Formula, Space group, Case, Method, Largest atomic spin magnetic moment [μ_B]
Ba2VGa3O8, P21, -, r²SCAN, 1.800
BaMn2O4, Cmcm, -, PBE+U, 3.960
vanadium diselenide, -, "2D sheet, keeping the NbSe2 lattice", GGA-PBE, 1.006
Ba2CuMn2As4, Ibam, -, GGA-PBE, 2.770